Computed values

compound; space group; system; theory; remark; result
antiparallel bilayer of CdI2-type ZnCl2 on GaS in AbbA BaC stacking; -; sites lettered from the bottom, anions in capitals, strained to a common lattice; rev-vdW-DF2 with spin-orbit coupling; not checked against measurements; calculated energy band gap 2.48 eV
cubic Sc2O3; Ia-3; Mg on Sc's site, on the Sc site with 6 O neighbours at a mean 2.12 Å, net spin 2 μB at charge +1 and 1 μB at charge 0; HISS; the same atoms are lower as another defect; "configuration coordinate displacement ΔQ for the +1/0 transition 2.25 amu^½ Å; max. atomic displacement, +1/0 0.22 angstrom"
ZrAl3; No. 139; unsupported (101) film with a thickness of 1.22 nm, made, D023 structure, 25 atomic layers, both faces Al-terminated and cut 0.49 Å above the next Al layer, 300 K, current along [010]; PBEsol on rescaled r2SCAN geometries; not checked against measurements; "conductance per unit width in the ballistic limit (Fermi energy shifted by -0.2 eV) 6.91 G₀/nm; conductance per unit width in the ballistic limit (Fermi energy shifted by -0.1 eV) 6.91 G₀/nm; conductance per unit width in the ballistic limit (Fermi energy shifted by +0.1 eV) 5.26 G₀/nm; conductance per unit width in the ballistic limit (Fermi energy shifted by +0.2 eV) 5.05 G₀/nm"
F diffusion along the (20-21)[1-210] symmetric tilt grain boundary in hcp Ru; -; -; DFT-PBEsol; the same calculation in r2SCAN missed its lab check; E_seg relative to the most stable bulk Ru site (negative = bound) -1.66 eV
oxygen vacancy near the interface of silicon (110) with SiO2; -; 2.6 Å into the amorphous SiO2 from interface 1, total charge 0, reaction: Si-Si + a free H atom → Si• + H-Si, or a bridge of H; r2SCAN + harmonic transition-state theory; "one path at one site in one model; only H's modes are counted, with one too many at the saddle; no tunnelling; not checked against measurements"; "kf,H/kf,D at 125 °C 0.5; kf,H/kf,D at 400 °C 0.8; factor by which the reverse reaction is faster with hydrogen than with deuterium at 125 °C 1.5; factor by which the reverse reaction is faster with hydrogen than with deuterium at 400 °C 1.2"
a shorted capacitor of polar (Pca21) Hf0.5Zr0.5O2 (001) between Si-ended CoSi2(001) electrodes; -; 8 cation planes thick, ordered alloy, fluorite-type CoSi2 strained to fit the film, abrupt single-domain model, polarization counted from cubic fluorite, with 1/2 O removed and 1/2 F added for each outermost cation at its top interface, polarized toward the top interface; PBEsol on r2SCAN+rVV10 geometries; "not checked against measurements; the electrode is strained by up to 5.1%; includes any change in the interface's reconstruction"; energy change from the stoichiometric interface (relative to O2 and F2 at 0 K, uncorrected) 0.40 eV per O replaced
BN; No. 216; silicon–magnesium complex (SiB–MgB), charge +1, spin 1/2, about Cs symmetry, nucleus: B with 4 N at 1.54 to 1.56 Å, 1.54 Å from the atom with the most spin; DFT-HSE06; -; "¹¹B nuclear quadrupole coupling eQV_zz/h 0.49 MHz; asymmetry parameter η 0.32; net unpaired spin inside the atomic Voronoi polyhedron -0.005 electrons; atomic s spin population ρs (PAW sphere) -0.004 electrons; l = 1 component of the spin population in the atom's PAW sphere -0.008 electrons"
NH2- and H-covered AlN(10-10), each outermost Al bearing one NH2 and each outermost N one H; -; reaction N-H* + SiCl4 → N-SiCl3* + HCl (first ligand exchange), 0.93 nm² cell; r2SCAN+rVV10; the saddle may be that of another motion; "zero-point energy correction to the activation energy from the adsorbed state -0.04 eV; ΔE_ZPE of the TS with respect to the separated reactants 0.04 eV"
a-Ga2O3; -; "O atom (bonded to 3 Ga; 3.41 Å from the defect) at interstitial H (charge +1; as a hydroxyl; nearest metals Ga at 2.3 Å, Ga at 2.4 Å, Ga at 2.4 Å, Ga at 2.5 Å and Ga at 2.9 Å)"; DFT-r2SCAN; "not checked against measurements; a learned potential made the glass; without the cell's charged background, about 0.2 eV higher per unit of positive charge; with the core hole its sign may differ"; "O 1s XPS binding energy shift (initial-state approximation) referenced to the mean of all O sites in the defect-free film 0.33 eV; initial-state oxygen 1s core-electron binding energy minus that of the same atom without the defect 0.15 eV"
P diffusion into the Si-terminated C54-TiSi2(111) surface; -; axes a < b < c, 1.5 P atoms/nm², from its most stable site on the surface to that up to 2.15 Å deep; BEEF-vdW + harmonic transition-state theory on rescaled rev-vdW-DF2 geometries and vibrations; "not checked against measurements; the clean surface is partly reconstructed; the saddle leads to a state with a displaced host atom"; "log₁₀ rate constant (s⁻¹) at 200 °C -19.1; log₁₀ rate constant (s⁻¹) at 300 °C -13.6; log₁₀ rate constant (s⁻¹) at 400 °C -9.7"
Cu(111)/w-ZnO(0001)/Cu(111) capacitor in short circuit; -; 8 cation planes thick, fcc Cu strained to fit the film, abrupt single-domain model; r2SCAN+rVV10; "not checked against measurements; a band edge is near the Fermi level in r2SCAN+rVV10, so carriers may spill into the film"; Pz(mid-film structure) − Pz(layered hexagonal) at zero field 86.8 μC/cm²
formation of cyclo[CH2CHCHCHCHCH]* and H* from 1,3-cyclohexadiene adsorbed on Ir(100); -; chd: 1,3-cyclohexadiene; rev-vdW-DF2; not checked against measurements; reaction energy at infinite separation of the adsorbed species -0.93 eV
hydroxylated m-ZrO2(-111) at a bridging OH coverage of 4.5 nm⁻²; -; C atom (bonded to 2 C and S) of intact adsorbed PhSH, coverage 0.75 per nm²; r2SCAN+rVV10; at best metastable, as a reacted form is lower; "smallest bond length d(C–C) 1.39 angstrom; largest bonded C–C distance 1.40 angstrom; C–S bond length 1.77 angstrom; Δz above the uppermost heavy atom of the adsorbate-free surface 1.9 angstrom"
HBr adsorbed on the Si-terminated Mo3Si(110) surface pre-covered by 7.4 Br nm⁻²; -; 1.35 nm² cell; rev-vdW-DF2; "this method missed its lab check on clean surfaces; an adsorbed state may be short-lived; it binds differently on the clean surface"; ΔE_ads relative to the clean surface (positive = weaker adsorption) 0.11 eV
α-cristobalite SiO2(101) surface with 4.9 single silanols/nm²; -; "etch step (*O)SiF3 + ClF3(g) → *OClF2 + SiF4(g) (ClF3 breaking the last Si-O back bond; once the site has reacted with 2 HF), 1.63 nm² cell"; RPBE//r2SCAN+rVV10; "not checked against measurements; a better way to the gas may need less"; desorption energy of the gas-phase product -0.33 eV
ligand-transfer intermediate in the gas-phase reaction WOF4 + BCl3 → WOClF3 + BCl2F; -; singlet, with both the old and the new bonds; r2SCAN-D4//ωB97X-D3(BJ); not checked against measurements; enthalpy at 298 K with respect to the infinitely separated reactants 4.6 kJ/mol
aqueous [Pd(CH2N5)(CH3N5)(OH)(H2O)] complex; -; "square planar, singlet, ligand bound by 2 ring N, protonated at ring N; ligand, in any protonation state: 5-aminotetrazolate"; B3LYP-D4/C-PCM with no outer waters; -; max. harmonic vib. freq. 3767 cm^-1
amorphous GaZnO_x (Ga/Zn = 1/1); -; O atom (neighbours Ga at 1.84 Å (which has 4 O), Zn at 1.90 Å (4 O), Zn at 1.92 Å (5 O)), defect-free, quenched sample 4, 1 eV broadening, energy scale calibrated to ZnO's measured peak; r2SCAN with a full core hole; "not checked against measurements; a learned potential made the glass"; "absolute height of the 1st of 3 peaks in the oxygen K-edge absorption spectrum 1.11 Mb; O K-edge XANES peak height (absolute cross section, 2nd of 3 peaks) 1.17 Mb; O K-edge XAS peak height (absolute cross section, 3rd of 3 peaks) 0.46 Mb"
zinc-blende GaAs; F-43m; O on As's site next to interstitial H, charge +1, spin 1/2, about Cs symmetry, nucleus: Ga with 4 As at 2.45 to 2.46 Å, 3.95 Å from the atom with the most spin; DFT-HSE06; "this charge is never the stable one; the isotropic part lacks core polarization"; "⁶⁹Ga A-tensor eigenvalue of least magnitude 82.2 MHz; ⁶⁹Ga principal hyperfine coupling constant (second largest in magnitude) 83.8 MHz; ⁶⁹Ga A-tensor eigenvalue of largest magnitude 99.7 MHz"
fluorinated monoclinic HfO2(001), with 7.6 bridging F per nm²; -; "Si atom (bonded to 3 H and Si; 2.7 Å above the adsorbate-free surface's top heavy atom) of intact adsorbed Si2H6, coverage 0.95 per nm²"; PBEsol ΔSCF on r2SCAN+rVV10 geometries; "its lab check passed, but had no case like this; one of several forms of this termination; the surface is metastable, as it has a lower form"; binding energy Eb of the silicon 2p3/2 level with respect to the vacuum level of the surface without adsorbates (calibrated to one measured line) 106.01 eV
cubic diamond (C); -; nitrogen–aluminum complex (NC–AlC), charge -1, Cs symmetry; RPBE at r2SCAN's lattice; -; mean separation of the defect's nitrogen atom from 2 neighbouring carbon atoms 1.415 angstrom
HfN; No. 225; free-standing wire, 0.43 nm across and running along [110],, 4 atoms per repeat, as Hf2N2; DFT-r2SCAN; magnetic here, unlike the bulk, perhaps spuriously; "average bond length change upon relaxation from the ideal cut -10.6 %; greatest width of the nanowire between atomic centres 2.5 angstrom"
interstitial H near the interfaces of ZrO2 over SiO2 on Si(001); -; 0.4 Å into the amorphous ZrO2 from interface 2, the first interface of SiO2 with ZrO2, bonded to 1 O at charge +1, bonded to 2 Zr at charge -1; DFT-HSE06; "one site in one model; includes a wider rearrangement of the stack; its depth differs with its charge; this method missed its lab check; includes rebonding"; configuration coordinate displacement ΔQ for the +1/-1 transition 13.6 amu^½ Å
amorphous InGaZnO4 (cooled at 3 K/ps); -; "O atom (bonded to 1 In, 1 Ga and 1 Zn; to 1 In, 2 Ga and 1 Zn without the defect; 2.69 Å from the defect) at an O vacancy holding one H (charge -1; as H on metal; the missing O was bonded to 3 Ga; nearest metals Ga at 1.7 Å, Ga at 2.0 Å, Ga at 2.2 Å, Ga at 3.0 Å and Zn at 3.3 Å)"; HSE06 on r2SCAN geometries; "such values missed their lab check; a learned potential made the glass; metals trap two of the electrons, and in HSE06 such forms are almost never as stable as charge +1"; ¹⁷O quadrupole coupling constant (C_Q) 4.45 MHz